Formula  Case  Method  Remark  Transition level above valence band of monoclinic HfO2 (+1/0) [eV]  Transition level above valence band of monoclinic HfO2 (0/-1) [eV]
V_O with 2 Y on 2 neighbouring Hf sites near the m-HfO₂(001)/a-SiO₂ interface  distance to interface 1 = 0.2 Å, in m-HfO₂  TASK  one site in one model; one charge is only metastable; the defect moves or rebonds away from this site; the same calculation in HSE06 missed its lab check  -0.84  6.87